Computed values

When Ti substituting for Sc at the Σ5 (210)[001] symmetric tilt grain boundary in L12 Al3Sc (0.89 solute atoms per nm²) is calculated with DFT-r2SCAN (remark: not checked against measurements), the segregation energy at the most favorable site relative to the corresponding bulk Al3Sc site, negative if segregating is -0.05 eV.